Calculations on GaSb (F-43m) at a substitutional Pb doping level of 5.5×10²⁰ cm⁻³ (Ga-site dopant fraction x = 3.12%) (periodically arranged neutral impurities, cell dimensions from r2SCAN+rVV10 for the undoped crystal, no spin-orbit interaction) with LAK on r2SCAN geometries (remark: not checked against measurements; its carriers are neither clearly free nor bound) yield a share of the conduction band edge on Pb of 2.3 % and a spin splitting of the conduction band edge (minority minus majority) of 0.020 eV.